Simulation summary

Mg2CdTe3 (space group Imm2)
functional: r2SCAN+rVV10
calculated energy band gap: 2.38 eV

HgZnSeS (space group R3m)
functional: Boltzmann equation in r2SCAN
off-diagonal share of the lattice thermal conductivity at 300 K from r2SCAN Boltzmann transport: 4.02 %
anisotropy factor κ_lat(max)/κ_lat(min) at T = 300 K from the BTE with the r2SCAN meta-GGA: 1.95
κ_lat along the lowest-conductivity axis (T = 300 K, BTE, r²SCAN): 1.21 W/mK
average phonon linewidth-to-frequency ratio at 300 K from the Boltzmann transport equation with r2SCAN: 4.79 %
isotropic average of the lattice thermal conductivity at 300 K at the r2SCAN level: 2 W/mK

SrBi3O6 (space group R-3)
functional: r2SCAN+rVV10
formation energy per atom: -1.59 eV atom⁻¹

Mg3Zr2O7 (space group Cmcm), (311)-oriented surface
functional: r2SCAN
remark: perhaps lowered by a distortion
γ_surf: 1.14 J/m^2

Bi2Te3 (space group R-3m)
functional: HSE06 with spin-orbit coupling
signed inversion gap at the HSE06 level (positive if normal, negative if inverted): -0.73 eV
Eg (HSE06+SOC): 0.18 eV
HSE06 topological band gap: 0.18 eV

MnWO4 (space group P2/c), temperature: 300, mass of: Mn, mass: 183.8
functional: Boltzmann equation in r2SCAN+U, with Mn's mass set to 183.8
remark: without scattering by spins
b-axis κL at 300 K (r2SCAN+U, phonon BTE, one element's mass altered): 3.20 W/mK
r²SCAN+U Boltzmann transport lattice thermal conductivity κ_lat along c at 300 K with one element assigned a different mass: 7.59 W/mK

Ba3PbCl4F4 (space group P4mm)
functional: BSE on r2SCAN
chlorine K-edge XANES linear dichroic signal: 0.16 Mb
BSE core-exciton binding energy of the first Cl K-edge peak: 1.3 eV

NdTmTe3 (space group Pnma)
functional: r2SCAN+rVV10
crystallographic density Dx: 7.35 g/cm^3
E_hull (compound itself excluded from the hull): 94 meV atom⁻¹

ordered Hf0.25Zr0.75O2 (space group I-42m)
functional: DD-r2SCANH with spin-orbit coupling
calculated energy band gap: 6.54 eV

Al5Sb3Te3 (space group Pmm2)
functional: r2SCANh
magnetization M: 0.00 μB per atom

ThSiO4 (space group I41/amd)
functional: r2SCAN
crystallographic density Dx: 6.65 g/cm^3
E_hull (compound itself excluded from the hull): -19 meV atom⁻¹
cohesive energy Ec: 7.29 eV atom⁻¹
experiment: density 6.7 g/cm³ (tetragonal, 298 K)

Ba2Sn (space group Pnma), (100)-oriented surface
functional: r2SCAN+rVV10
γ_surf: 0.59 J/m^2

SmPd2Al3 (space group P6/mmm)
functional: isotropic Eliashberg theory in r2SCAN
r2SCAN superconducting transition temperature from isotropic Eliashberg theory including any spin-orbit correction: 0.4 K

Fe3GaGe2 (space group P6/mmm)
functional: r2SCAN
crystallographic density Dx: 7.29 g/cm^3
E_hull (compound itself excluded from the hull): 1 meV atom⁻¹
cohesive energy Ec: 4.18 eV atom⁻¹
electronic DOS g(EF): 0.30 per eV per atom

GdFe4Ga8 (space group I4/mmm)
functional: r2SCAN
crystallographic density Dx: 8.03 g/cm^3
E_hull (compound itself excluded from the hull): 21 meV atom⁻¹
cohesive energy Ec: 3.73 eV atom⁻¹
electronic DOS g(EF): 0.53 per eV per atom

TlCrAsO6 (space group C2)
functional: r2SCAN+U
modulus of elasticity in shear: 66 GPa
Young's modulus (Y): 174 GPa

AlCrW2O8 (space group Cm), temperature: 300
functional: Boltzmann equation in the hybrid HSE06
remark: without scattering by spins
mean phonon thermal conductivity at 300 K from Boltzmann transport with the HSE06 hybrid functional: 31.57 W/mK
κL along the lowest-κ direction at 300 K (HSE06, BTE): 19.20 W/mK
anisotropy factor κ_lat(max)/κ_lat(min) at T = 300 K from the BTE with the HSE06 hybrid functional: 2.41

Y2ScN3 (space group C2/m)
functional: B3LYP
calculated smallest valence-to-conduction band separation at the same k-point: 2.08 eV
calculated E_gap with SO coupling: 1.49 eV
crystallographic density Dx: 5.31 g/cm^3
E_hull (compound itself excluded from the hull): 56 meV atom⁻¹

CsCd4As3 (space group P4/mmm)
functional: Slack's formula on r2SCAN's elastic constants
κL (Slack, 300 K): 1.74 W/mK

Cd3BeTe4 (space group I-42m)
functional: DD-r2SCANH with spin-orbit coupling
DD-r²SCANH direct–fundamental gap difference Eg,dir − Eg: 0.00 eV

Hg5O2F5 (space group C2/m)
functional: r2SCAN+rVV10
calculated energy band gap: 0.00 eV

Lu2CdO4 (space group Fd-3m)
functional: r2SCAN
lattice thermal conductivity along the most conductive direction at 300 K (BTE, r2SCAN): 12.14 W/mK

CaAsP2 (space group P-1)
functional: HSE06
calculated energy band gap: 0.00 eV

Ag2CdGeO4 (space group I-4)
functional: r2SCAN
crystallographic density Dx: 6.91 g/cm^3
E_hull (compound itself excluded from the hull): 75 meV atom⁻¹
electronic DOS g(EF): 0.02 per eV per atom